Computed values

intermetallic Nb9Mo7 (P4/mmm), spin-orbit: if heavy by r2SCAN -> resistivity at 300 K of a square wire 8 nm wide in r2SCAN, with any correction for spin-orbit coupling 14.7 μΩ cm